PBEsol run on orthorhombic hafnium platinum silicide HfPtSi2 (Pmmm), lattice parameters set to TiPtSi2 values finished: ⟨dNN⟩ = 2.599 Å, average distance from the Hf site to its 12 nearest neighbors = 2.712 Å
r²SCAN run on cubic CaHfO3 (remark: doubtful) finished: ⟨dNN⟩ = 2.203 Å, average distance from the Hf site to its 6 nearest neighbors = 2.034 Å
r²SCAN run on monoclinic NaHSO4 (P21/c), shear strain of +2.4% between the [100] and [010] directions finished: ⟨dNN⟩ = 1.449 Å, shortest bond length from H to its first coordination sphere = 1.003 Å, d_max from H to its first coordination shell = 1.004 Å
PBE run on HfZr3O8 (P-4m2), -4.5% biaxial strain in the (001) plane, other dimensions held finished: ⟨dNN⟩ = 2.037 Å, shortest bond length from Hf to its first coordination sphere = 2.029 Å, d_max from Hf to its first coordination shell = 2.029 Å
PBE run on tetragonal Co-Cu compound Co2Cu (P4/mmm), lattice parameters set to Ga2Cu values finished: ⟨dNN⟩ = 2.557 Å, average distance from the Co site to its 4 nearest neighbors = 2.557 Å
PBEsol run on cubic cadmium indium oxide CdIn2O4 (Fd-3m), lattice parameters set to MnIn2O4 values finished: ⟨dNN⟩ = 2.139 Å, average distance from the Cd site to its 4 nearest neighbors = 2.137 Å
PBEsol run on orthorhombic SnGeN2 (Ima2), shear strain of +2.4% between the [001] and [100] directions finished: ⟨dNN⟩ = 1.953 Å, shortest bond length from N to its first coordination sphere = 1.831 Å, d_max from N to its first coordination shell = 1.906 Å
PBE run on rhombohedral Al4NAs3 (R3m), lattice parameters set to Ga4NAs3 values finished: ⟨dNN⟩ = 2.282 Å, avg. 1NN shell distance (Al site) = 2.370 Å
r²SCAN run on SbI3, sheet, biaxial strain ε∥ = -0.8% finished: ⟨dNN⟩ = 3.037 Å, thickness d from the bottommost to the topmost atom = 3.568 Å, shortest bond length from Sb to its first coordination sphere = 3.037 Å, d_max from Sb to its first coordination shell = 3.037 Å
rev-vdW-DF2 run on tetragonal Ag-Cu-Al compound AgCuAl2 (P4mm), lattice parameters set to AgCuIn2 values finished: ⟨dNN⟩ = 2.784 Å, avg. 1NN shell distance (Al site) = 3.122 Å
PBE run on tetragonal MoSiAs (P4/nmm), lattice parameters set to NbSiAs values finished: ⟨dNN⟩ = 2.601 Å, average distance from the Mo site to its 9 nearest neighbors = 2.699 Å
PBEsol run on LaYSc2O6 (I-42m), on the lattice of LaYAl2O6 finished: ⟨dNN⟩ = 1.990 Å, average distance from the Sc site to its 6 nearest neighbors = 1.932 Å
PBEsol run on tetragonal hafnium zirconium oxide Hf3ZrO8 (I-42m), ε = +3% along [001], all other strain components zero finished: ⟨dNN⟩ = 2.061 Å, shortest bond length from O to its first coordination sphere = 2.054 Å, d_max from O to its first coordination shell = 2.652 Å
rev-vdW-DF2 run on hexagonal TaMoS2Te2 (P-6m2), ε = +1.6% along [0001], all other strain components zero finished: ⟨dNN⟩ = 2.630 Å, shortest bond length from Te to its first coordination sphere = 2.813 Å, d_max from Te to its first coordination shell = 2.813 Å
PBEsol run on orthorhombic Mo-Ag compound MoAg (Cmmm), ε = +2% along [001], all other strain components zero finished: ⟨dNN⟩ = 2.639 Å, shortest bond length from Ag to its first coordination sphere = 2.639 Å, d_max from Ag to its first coordination shell = 2.963 Å
PBEsol run on CsGaRe2O6 (P4/mmm), +1.12% shear strain between [100] and [001] finished: ⟨dNN⟩ = 1.985 Å, shortest bond length from O to its first coordination sphere = 1.869 Å, d_max from O to its first coordination shell = 2.104 Å
rev-vdW-DF2 run on monoclinic Ge4SSe2Te (Pm), ε = +1% along [010], all other strain components zero finished: ⟨dNN⟩ = 2.560 Å, shortest bond length from Se to its first coordination sphere = 2.575 Å, d_max from Se to its first coordination shell = 2.628 Å
PBE run on tungsten molybdenum sulfide WMoS4, sheet, biaxial strain ε∥ = +1% finished: ⟨dNN⟩ = 2.420 Å, thickness d from the bottommost to the topmost atom = 3.112 Å, shortest bond length from W to its first coordination sphere = 2.417 Å, d_max from W to its first coordination shell = 2.425 Å
PBEsol run on LiO4Br, sheet, lattice parameters set to LiO4I values finished: ⟨dNN⟩ = 1.717 Å, thickness d from the bottommost to the topmost atom = 1.872 Å, average distance from the Br site to its 4 nearest neighbors = 1.642 Å
PBE run on cubic Pt-Cd compound PtCd2 (Fm-3m) finished: ⟨dNN⟩ = 2.799 Å, lattice constant a = 6.463 Å, average distance from the Cd site to its 4 nearest neighbors = 2.799 Å
PBEsol run on Zr2VWTe8, sheet (remark: not the ground state) finished: ⟨dNN⟩ = 2.755 Å, thickness d from the bottommost to the topmost atom = 3.716 Å, lattice constant a = 7.385 Å, unit cell dimension b = 12.71 Å, average distance from the Te site to its 3 nearest neighbors = 2.793 Å
r²SCAN run on monoclinic hafnium niobium nitride HfNbN2 (C2/m), lattice parameters set to HfZrN2 values finished: ⟨dNN⟩ = 2.219 Å, average distance from the Nb site to its 6 nearest neighbors = 2.323 Å
PBEsol run on orthorhombic tantalum niobium oxide TaNbO5 (Pmn21), +3% biaxial (001) strain at constant perpendicular cell length finished: ⟨dNN⟩ = 1.887 Å, shortest bond length from O to its first coordination sphere = 1.782 Å, d_max from O to its first coordination shell = 2.219 Å
PBEsol run on tetragonal calcium iron oxide CaFeO2 (P4/mmm), lattice parameters set to CaCuO2 values finished: ⟨dNN⟩ = 2.054 Å, average distance from the Fe site to its 4 nearest neighbors = 1.912 Å